First-principles data

NiSeS (space group No. 198), (001) surface plane, 8.5-Å-thick slab
functional: LDA
density of states N(E) averaged over approximately E_F ± 0.2 eV: 0.635 states/eV per atom